At the DFT (PBEsol) level, LaNi4 [R-3m] shows a density of 8.65 g/cm³, an energy above competing phases of 32 meV/atom and a states at Fermi level of 0.87 per eV per atom.

Measurements on HfS2 (P-3m1) find a density of 6 g/cm³ (hexagonal). According to r2SCAN+rVV10, 1T-HfS2 [P-3m1] has a density of 6.00 g/cm³ and a cohesive energy of 6.09 eV/atom.

According to r2SCAN+U+rVV10, NaNi2AlO6 [No. 1] has a density of 3.96 g/cm³ and an energy above competing phases of 52 meV/atom.

According to DFT (r2SCAN), HgSi7(P2O7)8 [P-1] (no spin) has a density of 3.16 g/cm³ and a cohesive energy of 5.41 eV/atom.

According to DFT (PBEsol), CaScS2 [R-3m] has a density of 3.22 g/cm³, an energy above competing phases of 40 meV/atom and a states at Fermi level of 0.40 per eV per atom.

At the DFT (r2SCAN) level, BaSnF6 [No. 148] shows a density of 5.26 g/cm³, an energy above competing phases of -105 meV/atom and a cohesive energy of 4.69 eV/atom.

According to DFT (r2SCAN), Rh3Au2Al4 [No. 139] has a density of 10.45 g/cm³, an energy above competing phases of 28 meV/atom, a cohesive energy of 5.03 eV/atom and a states at Fermi level of 0.25 per eV per atom.

At the DFT (r2SCAN) level, NaBe2Ge3P7 [Pmmn] shows a density of 3.15 g/cm³, an energy above competing phases of 52 meV/atom and a cohesive energy of 3.66 eV/atom.

At the DFT (r2SCAN) level, PtAsP [P213] shows a density of 9.91 g/cm³, an energy above competing phases of 17 meV/atom and a cohesive energy of 4.65 eV/atom.

At the r2SCAN+rVV10 level, Ba3GaTe4Cl [I4/mcm] shows a density of 5.45 g/cm³, an energy above competing phases of 32 meV/atom and a cohesive energy of 4.11 eV/atom.

According to DFT (r2SCAN), B6AsN4 [No. 147] has a density of 2.86 g/cm³, a cohesive energy of 6.30 eV/atom and a states at Fermi level of 0.024 per eV per atom.

When CaB6 (Pm-3m) is measured, the density is 2.45 g/cm³. At the DFT (r2SCAN) level, CaB6 [Pm-3m] (no spin) shows a density of 2.46 g/cm³, a cohesive energy of 6.06 eV/atom and a states at Fermi level of 0.017 per eV per atom.

According to r2SCAN+U, PdWO4 [No. 15] has a density of 5.95 g/cm³ and an energy above competing phases of 149 meV/atom.

At the DFT (r2SCAN) level, Hf3Ta2N6 [No. 164] shows a density of 12.20 g/cm³, an energy above competing phases of 194 meV/atom, a cohesive energy of 7.29 eV/atom and a states at Fermi level of 0.06 per eV per atom.

According to DFT (r2SCAN), La2Ni3PdSb4 [No. 115] has a density of 8.17 g/cm³, an energy above competing phases of 78 meV/atom, a cohesive energy of 4.34 eV/atom and a states at Fermi level of 0.38 per eV per atom.

According to DFT (r2SCAN), Ta12InGa3C8Sb [No. 156] has a density of 12.94 g/cm³, an energy above competing phases of 58 meV/atom, a cohesive energy of 7.36 eV/atom and a states at Fermi level of 0.16 per eV per atom.